First-principles data

intermetallic NiAg (space group #187) was studied in PBE, where its total DOS at the Fermi energy equals 0.886 states/eV per atom and its mean magnitude of the group velocity on the Fermi surface equals 3.322 10⁵ m/s.
Within PBE, CGeSi2 (space group #186) (+3% biaxial strain in the (0001) plane) is found to have a total DOS at the Fermi energy of 0.166 states/eV per atom, a strain energy per atom of 16.00 meV atom⁻¹ and a mean in-plane stress σ∥ (positive = tensile) of 5.679 GPa.
Within PBE, intermetallic CaGa2 (space group #141) is found to have a total DOS at the Fermi energy of 0.511 states/eV per atom.
SrCuNiAs2 (space group I-4m2) (-1.5% uniaxial strain along [100]) was studied in PBEsol, where its total DOS at the Fermi energy equals 0.397 states/eV per atom, its strain energy per atom equals 1.546 meV atom⁻¹ and its uniaxial stress (+ tensile, − compressive) equals -1.588 GPa.
the molybdenum vanadium silicide MoVSi2 (space group #65) (on the lattice of TiVSi2) was studied in LAK, where its total DOS at the Fermi energy equals 0.737 states/eV per atom and its mean magnitude of the group velocity on the Fermi surface equals 5.058 10⁵ m/s.
Within PBE, rocksalt yttrium monosulfide is found to have a total DOS at the Fermi energy of 0.474 states/eV per atom and a mean magnitude of the group velocity on the Fermi surface of 8.434 10⁵ m/s.
ordered TaSi0.5Ge0.5 (space group #47) was studied in PBEsol, where its total DOS at the Fermi energy equals 0.442 states/eV per atom, its mean magnitude of the group velocity on the Fermi surface equals 7.362 10⁵ m/s, its isotropic shear modulus μ (Hill approximation) equals 80.29 GPa, its Young's modulus (Voigt–Reuss–Hill average) equals 210.4 GPa, its Poisson's ratio (Voigt–Reuss–Hill average) equals 0.310 and its longitudinal wave speed cL in a polycrystal equals 4.916 km s⁻¹.
Within vdW-DF-cx, CdAuSb (space group P4/nmm) (at 2 GPa) is found to have a total DOS at the Fermi energy of 0.257 states/eV per atom.